Calculated properties

Within ωB97M-V//ωB97X-D3(BJ), the gas-phase dissociation SeMe(OtBu)⁺ → Se(OtBu) + CH3⁺ (remark: not checked against measurements) is found to have a dissociation energy at 0 K of 4.54 eV.

Within ωB97M-V//ωB97X-D3(BJ), the gas-phase dissociation PCl2(NiPr2)⁺ → PCl(NiPr2) + Cl⁺ (remark: not checked against measurements; the ion is at best metastable) is found to have a dissociation energy at 0 K of 8.16 eV.

the gas-phase dissociation Cr(CO)4(NCMe)⁻ (rearranged) → Cr(CO)3(NCMe)⁻ + CO (NCMe: acetonitrile) was studied in ωB97M-V//ωB97X-D3(BJ) (remark: not checked against measurements; the double hybrid and the other functionals disagree; the ion may have a lower form), where its dissociation energy at 0 K equals 0.80 eV.

the gas-phase dissociation AsH(NEtMe)2⁺ → AsH(NEtMe) + NEtMe⁺ (rearranged) was studied in ωB97M-V//ωB97X-D3(BJ) (remark: not checked against measurements), where its dissociation energy at 0 K equals 0.20 eV.

Within ωB97M-V//ωB97X-D3(BJ), the gas-phase dissociation Co(MeCp)(chd)⁺ → Co(MeCp) + chd⁺ (chd: 1,3-cyclohexadiene) (remark: not checked against measurements; the double hybrid and the other functionals disagree) is found to have a dissociation energy at 0 K of 4.11 eV.

the gas-phase dissociation RuH(iPr-amd)(CO)2⁻ → RuH(iPr-amd)(CO)⁻ + CO (iPr-amd: N,N'-diisopropylacetamidinato) was studied in ωB97M-V//ωB97X-D3(BJ) (remark: not checked against measurements), where its dissociation energy at 0 K equals 1.42 eV.

Within ωB97M-V//ωB97X-D3(BJ), the gas-phase dissociation AlCl2(hmds)⁺ → AlCl2⁺ + hmds (hmds: bis(trimethylsilyl)amido) (remark: not checked against measurements) is found to have a dissociation energy at 0 K of 4.17 eV.

the gas-phase dissociation MnCp(CO)(NCMe)⁻ (rearranged) → MnCp(CO)⁻ + MeCN (NCMe: acetonitrile) was studied in ωB97M-V//ωB97X-D3(BJ) (remark: not checked against measurements; a ground state's spin is unsure; the ion may have a lower form; spin-contaminated), where its dissociation energy at 0 K equals 0.96 eV.

the gas-phase dissociation NiMe2(tmeda)⁻ (in loosely held pieces) → NiMe2⁻ + tmeda (tmeda: tetramethylethylenediamine) was studied in ωB97M-V//ωB97X-D3(BJ) (remark: not checked against measurements), where its dissociation energy at 0 K equals 0.31 eV.

the gas-phase dissociation Mg(OH)(dmap)⁻ → Mg(dmap) + OH⁻ (dmap: 1-dimethylamino-2-propoxo) was studied in ωB97M-V//ωB97X-D3(BJ) (remark: not checked against measurements; the ion is at best metastable; a dipole-bound anion wouldn't show in this basis), where its dissociation energy at 0 K equals 3.05 eV.

Within ωB97M-V//ωB97X-D3(BJ), the gas-phase dissociation Co(vtms)(CO)2(NO)⁺ → Co(vtms)(CO)2⁺ + NO (vtms: vinyltrimethylsilane) (remark: not checked against measurements; far from the other functionals; spin-contaminated) is found to have a dissociation energy at 0 K of 0.68 eV.

Within ωB97M-V//ωB97X-D3(BJ), the gas-phase dissociation VH(NHMe)3⁻ → V(NHMe)3⁻ + H (remark: not checked against measurements) is found to have a dissociation energy at 0 K of 2.91 eV.

the gas-phase dissociation Ti(NH2)(NMe2)⁺ → Ti(NH2) + NMe2⁺ (rearranged) was studied in ωB97M-V//ωB97X-D3(BJ) (remark: not checked against measurements), where its dissociation energy at 0 K equals 3.24 eV.

the gas-phase dissociation Mo(C2Me2)(CO)5⁺ → Mo(C2Me2)(CO)4⁺ + CO (C2Me2: 2-butyne) was studied in ωB97M-V//ωB97X-D3(BJ) (remark: not checked against measurements; far from the other functionals), where its dissociation energy at 0 K equals 0.98 eV.

Within ωB97M-V//ωB97X-D3(BJ), the gas-phase dissociation ZrCl3(hfac)⁻ → ZrCl2(hfac) + Cl⁻ (hfac: hexafluoroacetylacetonato) (remark: not checked against measurements) is found to have a dissociation energy at 0 K of 3.20 eV.

the gas-phase dissociation NbF5(PMe3)⁻ → NbF4(PMe3)⁻ + F was studied in ωB97M-V//ωB97X-D3(BJ) (remark: not checked against measurements), where its dissociation energy at 0 K equals 5.84 eV.